Simulation summary

- Sr4GeTeI2 [P2/m], +1.5% uniaxial strain along [100]: r²SCAN (remark: without LO-TO splitting) maximum zone-center phonon frequency (no LO-TO splitting) 164 cm⁻¹
- LiCaP [P63/mmc]: MACE-MPA-0 (machine-learned potential) (remark: without LO-TO splitting) maximum zone-center phonon frequency (no LO-TO splitting) 422 cm⁻¹
- PtSrO3 [Imma], +2% biaxial strain in the (100) plane, other dimensions held: PBEsol (remark: without LO-TO splitting) maximum zone-center phonon frequency (no LO-TO splitting) 569 cm⁻¹
- InNi6Ta [P-6m2]: PBEsol (remark: without LO-TO splitting) maximum zone-center phonon frequency (no LO-TO splitting) 283 cm⁻¹